{"compound": "MgGdAg", "space_group": "P-62m, hexagonal", "method": "DFT (r2SCAN)", "remark": "not the ground state; doubtful: it relaxed to a cell whose proportions differ from the given one's by over 8%", "lowest optical phonon frequency at Γ (imaginary shown as negative) [cm-1]": 68.75}
{"compound": "MoFe2Pt3", "space_group": "P4/mmm, tetragonal", "method": "EAM (force field)", "lowest optical phonon frequency at Γ (imaginary shown as negative) [cm-1]": 54.85}
{"compound": "Au13Cu2", "space_group": "P-1, triclinic", "method": "DFT (PBEsol)", "lowest optical phonon frequency at Γ (imaginary shown as negative) [cm-1]": 37.88}
{"compound": "Pd4Cu5", "space_group": "Immm, orthorhombic", "method": "PET-MAD-S 1.6 (machine-learned potential)", "lowest optical phonon frequency at Γ (imaginary shown as negative) [cm-1]": 43.34}
{"compound": "MgLa2P2", "space_group": "P4/mbm, tetragonal", "method": "SevenNet-l3i5 (machine-learned potential)", "lowest optical phonon frequency at Γ (imaginary shown as negative) [cm-1]": 57.40}
{"compound": "ordered La2AsTe0.5S0.5", "space_group": "Imma, orthorhombic", "method": "DFT (PBEsol)", "lowest optical phonon frequency at Γ (imaginary shown as negative) [cm-1]": 67.60}
{"compound": "Mg3PtPd", "space_group": "Cmcm", "method": "PET-MAD-S 1.6 (machine-learned potential)", "lowest optical phonon frequency at Γ (imaginary shown as negative) [cm-1]": 51.87}
{"compound": "Pd7Cu4Ga", "space_group": "P-3m1, trigonal", "method": "PET-OMAD-S (machine-learned potential)", "lowest optical phonon frequency at Γ (imaginary shown as negative) [cm-1]": 58.26}
{"compound": "TaTe5", "space_group": "Cmcm, orthorhombic", "method": "rVV10", "lowest optical phonon frequency at Γ (imaginary shown as negative) [cm-1]": 24.72}
{"compound": "La2RhAl4Ge2", "space_group": "I4/mmm, tetragonal", "method": "PET-OMAD-S (machine-learned potential)", "lowest optical phonon frequency at Γ (imaginary shown as negative) [cm-1]": 62.18}
{"compound": "ordered PbS0.4Se0.2Te0.4", "space_group": "Imm2, orthorhombic", "method": "DFT (PBEsol)", "lowest optical phonon frequency at Γ (imaginary shown as negative) [cm-1]": -55.73}
{"compound": "TiAuAl", "space_group": "F-43m, cubic", "method": "EAM (force field)", "lowest optical phonon frequency at Γ (imaginary shown as negative) [cm-1]": 167.1}